VTa2C3 (space group Immm, no. 71), (0 0 1)-oriented surface, 4.6 Å film by DFT (PBE) → density of states N(E) averaged over approximately EF ± 0.2 eV 0.714 states/eV per atom
TiGeSi (space group Fdd2), (100) surface, 4.9 Å film by DFT (PBEsol) → avg. NN distance rNN 2.357 angstrom, extent of the slab's atomic coordinates along the surface normal 3.209 angstrom, shortest interatomic distance d_min 2.291 angstrom